Compound	Space group	Theory	Result
tetragonal ScPd8	I4/mmm, tetragonal	r2SCAN	incompressibility 173 GPa
orthorhombic BaRhF5	P212121, orthorhombic	r2SCAN	Ba 5p PDOS per atom integrated over occupied states 6.0; occupied Ba 5p band center relative to the valence band maximum -10.95 eV; Rh 4d PDOS per atom integrated over occupied states 7.1; occupied Rh 4d band center relative to the valence band maximum -1.93 eV; F 2p PDOS per atom integrated over occupied states 5.6; occupied F 2p band center relative to the valence band maximum -4.23 eV
Ba3MoO6	R-3	r2SCAN	E_hull 60 meV per atom; atomization energy per atom 5.63 eV/atom; mass per unit volume 5.45 g/cm3
monoclinic Y2Ni2Si2C	C2/m, monoclinic	r2SCAN	absorptive part of the interband relative permittivity at 0.5 eV 52; absorptive part of the interband relative permittivity at 0.75 eV 33; absorptive part of the interband relative permittivity at 1 eV 25; absorptive part of the interband relative permittivity at 1.25 eV 20; absorptive part of the interband relative permittivity at 1.5 eV 14; absorptive part of the interband relative permittivity at 2 eV 12
SrLa3Rh4O12	Pm	r2SCAN	shear modulus G 58.9 GPa; Young's modulus of elasticity 160 GPa; Poisson's ratio ν 0.36; mass per unit volume 7.40 g/cm3; bulk modulus 187 GPa; A^U 0.73
orthorhombic La6N3S4Br	Pnma, orthorhombic	r2SCAN	average Bader volume of La 21.5 Å^3; average Bader volume of N 18.5 Å^3; average Bader volume of S 29.4 Å^3; average Bader volume of Br 33.8 Å^3
orthorhombic PbEr2Se4	Pnma, orthorhombic	r2SCAN+rVV10	electron DOS mass m_de 3.1 mₑ; N_c at 300 K 1.4e+20 per cm³; energy separation to the next conduction band 0.00 eV; hole effective mass 1.0 mₑ; effective hole mass for density of states calculations 1.4 mₑ; hole effective density of states (Nv) at 300 K 4.1e+19 per cm³
BaAgVS4	P21/m	r2SCAN+rVV10	average electron effective mass 1.90 mₑ
tetragonal Y2AuAl	P4/mmm, tetragonal	r2SCAN	ρλ figure of merit along the worst transport axis 14.2 ×10⁻¹⁶ Ω m²
Rb2Si4O9	P63/m	r2SCAN	hole effective mass in the ab plane 4.2 mₑ; c-axis hole effective mass 1.5 mₑ
orthorhombic SrLa4Te6	Cmcm, orthorhombic	r2SCAN+rVV10	computed bandgap energy 0.00 eV
tetragonal MgPd4Au3	I4/mmm, tetragonal	r2SCAN	Pd 4d PDOS at E_F (states/eV/Pd atom) 0.41; Au 5d PDOS at E_F (states/eV/Au atom) 0.092
monoclinic AgPtF5	C2/c, monoclinic	r2SCAN	m_n* at 9° to the bc-plane normal 1.0 mₑ; electron effective mass along [010] 20 mₑ; electron effective mass along a direction 9° from [001] 46 mₑ
tetragonal Nb2AuAl	P4/mmm, tetragonal	r2SCAN	modulus of the aluminum nuclear quadrupole coupling e²Qq/h 9.56 MHz; highest nuclear quadrupole resonance frequency of aluminum 2.87 MHz
tetragonal Hf2CoPt9	P4/mmm, tetragonal	r2SCAN	magnetic moment per atom 0.00 μB per atom
tetragonal RbLi2CuSe2	I4/mmm, tetragonal	r2SCAN+rVV10	electron DOS mass m_de 0.41 mₑ; N_c at 300 K 6.7e+18 per cm³; energy separation to the next conduction band 1.26 eV; hole effective mass 1.1 mₑ; effective hole mass for density of states calculations 2.2 mₑ; hole effective density of states (Nv) at 300 K 8.1e+19 per cm³
orthorhombic BaZnSiS4	Fdd2, orthorhombic	r2SCAN+rVV10	formation energy from the elements -1.41 eV/atom
C16H14CoN8	P21/c	r2SCAN+rVV10	shortest C–H bond length 1.08 Å; shortest C–N bond length 1.17 Å; NN C–C separation 1.38 Å; shortest Co–N bond length 2.08 Å
trigonal SrInPuCl6	P-31c, trigonal	r2SCAN+rVV10	μ_Pu 4.71 μB
monoclinic Ba6Ge2O	P21/c, monoclinic	r2SCAN	E_hull 59 meV per atom; atomization energy per atom 3.53 eV/atom; mass per unit volume 4.80 g/cm3
triclinic C14H14F6N2O6S2	P-1, triclinic	r2SCAN+rVV10	modulus of the sulfur nuclear quadrupole coupling e²Qq/h 4.64 MHz; highest nuclear quadrupole resonance frequency of sulfur 2.42 MHz
tetragonal SrCuAuSn2	I-4m2, tetragonal	r2SCAN	D(E_F) with spin-orbit interaction 0.32 per eV per atom
monoclinic C16H13ClOS	Cc, monoclinic	r2SCAN+rVV10	shear modulus G 4.6 GPa; Young's modulus of elasticity 12.2 GPa; Poisson's ratio ν 0.33; mass per unit volume 1.47 g/cm3; bulk modulus 11.7 GPa; A^U 2.4
tetragonal gadolinium tetraboride	P4/mbm, tetragonal	r2SCAN	ρλ figure of merit along the worst transport axis 55.8 ×10⁻¹⁶ Ω m²